First-principles data

ZrNb2C3 (space group P63/mmc)
functional: r²SCAN
net magnetic moment μ: 0.00 μB per atom

YReBeB3 (space group Pbam)
functional: r²SCAN
net magnetic moment μ: 0.00 μB per atom

Zr2O3S (space group P4/nmm)
functional: r²SCAN
net magnetic moment μ: 0.00 μB per atom

In6Ga4Te25 (space group C2/m)
functional: r²SCAN+rVV10
net magnetic moment μ: 0.00 μB per atom

Cu3TaTe4 (space group P-42m)
functional: r²SCANh
net magnetic moment μ: 0.00 μB per atom

KPdSe2 (space group R-3m)
functional: r²SCAN
net magnetic moment μ: 0.00 μB per atom

CdZn2Sb3 (space group Pbca)
functional: r²SCAN
net magnetic moment μ: 0.00 μB per atom

Ga4Ge3SiSe4 (space group P-3m1)
functional: r²SCAN+D4
net magnetic moment μ: 0.00 μB per atom